Computed values

We ran DFT-r2SCAN on Magnéli phase Ti4O7 and found that its net magnetic moment μ is 0.00 μB/atom.
When Sr2MnNbO6 (I4/m) is calculated with DFT-r2SCAN, the net magnetic moment μ is 0.00 μB/atom.
When wurtzite CoO (P63mc) is calculated with r²SCAN+U, the net magnetic moment μ is 0.00 μB/atom.
We ran DFT-r2SCAN on V5Se4 (C2/m) and found that its net magnetic moment μ is 0.00 μB/atom.
When AlV2O4 (I41/amd) is calculated with DFT-r2SCAN, the net magnetic moment μ is 0.00 μB/atom.
We ran DFT-r2SCAN on Mn2CoAl2B2 (Cmmm) and found that its net magnetic moment μ is 0.00 μB/atom.
When monoclinic CaFeO3 is calculated with r²SCAN+U, the net magnetic moment μ is 0.80 μB/atom.
We ran DFT-r2SCAN on Ag2FeF6 (C2/m) and found that its net magnetic moment μ is 0.44 μB/atom.